Simulation summary

When a loss peak (mostly the O-H stretch of OH bonded to Si) in the infrared difference spectrum (after less before, reacting groups only, field normal to the surface, 20 cm-1 line width) of the step O-H* + SiH3(NiPr2) → O-SiH3* + HNiPr2 on α-cristobalite SiO2(101) surface with 4.9 single silanol groups per nm² (cell area 1.6 nm²) is calculated with r2SCAN+rVV10 (remark: not checked against measurements; the product may have lower forms), the magnitude of the negative IR difference peak per cell, as the intensity of one line of equal height is 6.7 km/mol.